Calculated properties

B at the bcc W Σ9 (221)[1-10] symmetric tilt GB, areal solute density 1/0.90 nm⁻² by r2SCAN (remark: not checked against measurements) → free-surface segregation energy of an interstitial solute in bulk tungsten (W), solute at its post-cleavage position without relocation (negative if favourable) -1.44 eV